DFT results

An O atom (bonded to 3 In; 3.08 Å from the defect) at an O vacancy (charge 0; the missing O was bonded to 3 In; nearest metals In at 1.8 Å, In at 1.9 Å, In at 2.3 Å, Ga at 3.2 Å and Zn at 3.6 Å) in amorphous InGaZnO4 of low density (4.75 g/cm³) was studied in r²SCAN (remark: not checked against measurements; a learned potential made the glass; with the core hole its sign may differ), where its initial-state O 1s core-level binding energy shift relative to the O average in the defect-free film equals -0.17 eV and its O 1s BE shift (initial state only, same atom, defective minus pristine) equals 0.10 eV.